First-principles data

* S on O's site near the interface of amorphous HfO2 on monolayer MoS2, 1.4 Å into the amorphous HfO2 from interface 2, at a site bonded to 4 Hf: HSE06+D3(BJ) (remark: one site in one model; shallow levels aren't counted; includes a wider rearrangement of the stack) stable charge with the Fermi level at the VBM of monolayer MoS2 2 e, stable charge with the Fermi level at the CBM of monolayer MoS2 0.00 e